DFT results

- Ta-W-Ti compound Ta3W2Ti (#35): HSE06 calculated energy gap 0.00 eV
- FrMgI3 (P63/mmc): r2SCAN m_e* 0.48 mₑ